Calculated properties

Mo₆SnS₈ (No. 148), +1.6% biaxial strain in the (10-10) plane
functional: DFT-PBE
remark: doubtful
mean density of states in a window of roughly ±0.4 eV centred on E_F: 0.465 states/eV per atom

ordered In₀.₂₅Sc₀.₅Al₀.₂₅N (No. 115)
functional: DFT-PBEsol
volume: 13.5 Å³/atom

SrAg₂As₂ (No. 129)
functional: PET-OMat-S (machine-learned potential)
volume: 22.7 Å³/atom

HfGeSi₂O₈ (No. 44)
functional: DFT-PBE
volume: 9.7 Å³/atom

cobalt metal (Co) (No. 225), -0.75% uniaxial strain along [111]
functional: DFT-PBE
net spin moment: 1.66 μB per atom
experimental value: unstrained Co (close-packed cubic, Fm-3m): saturation moment per atom 1.7 μB

IrPtGa₆ (No. 187), at 4 GPa
functional: vdW-DF
mean density of states in a window of roughly ±0.2 eV centred on E_F: 0.360 states/eV per atom

Cs₂SeBrF₆ (No. 225)
functional: DFT (r2SCAN)
volume: 22.4 Å³/atom

TlFeTiO₄ (No. 62)
functional: DFT (r2SCAN)
largest atomic spin magnetic moment: 4.090 Bohr magnetons

ordered CsPbBr₁.₅I₁.₅ (No. 65), +1.5% biaxial strain in the (010) plane, other dimensions held
functional: SevenNet-0 (machine-learned potential)
E(ε) − E(0): 2.963 meV atom⁻¹
mean in-plane normal stress in the tension-positive convention: 0.638 GPa

Pb₂HgSn₂Te₅ (No. 99), at 2 GPa
functional: r2SCAN+rVV10
mean density of states in a window of roughly ±0.2 eV centred on E_F: 0.266 states/eV per atom

TiNbO₄ (No. 119), +0.8% uniaxial strain along [110]
functional: DFT-PBEsol
mean density of states in a window of roughly ±0.2 eV centred on E_F: 0.628 states/eV per atom
spin polarization near the Fermi level: 49.71 %
largest atomic spin magnetic moment: 0.342 Bohr magnetons
E(ε) − E(0): 0.315 meV atom⁻¹
tension-positive uniaxial stress: 1.040 GPa

ordered Si₀.₅Sn₀.₅ (No. 51)
functional: DFT-PBE
volume: 27.9 Å³/atom

w-aluminium nitride
functional: PBE0
computed VBM–CBM gap: 6.28 eV
experimental value: band gap 6.2 eV (wurtzite, 300 K, direct)

RuO2 (P42/mnm), -0.5% uniaxial strain along [001]
functional: optB88-vdW
remark: without LO-TO splitting
maximum zone-center phonon frequency (no LO-TO splitting): 696 cm^-1
experimental value: unstrained RuO2 (rutile, P42/mnm): highest zone-centre phonon 716 cm⁻¹ (single crystal, B2g, highest of Raman-active modes only, Raman scattering)

CoZn (P-6m2), +2.25% biaxial strain in the (0001) plane, other dimensions held
functional: DFT-PBEsol
remark: without LO-TO splitting
maximum zone-center phonon frequency (no LO-TO splitting): 271 cm^-1

Y₂MnIrPb₂ (No. 115)
functional: DFT-PBE
remark: doubtful: it includes the strain energy of another functional's geometry
formation energy per atom: -0.27 eV/atom